Calculated properties

compound & symmetry & theory & electronic permittivity by r2SCAN \\
\hline
AuNa3O3 & P42/mnm, No. 136 & r²SCAN & 3.50 \\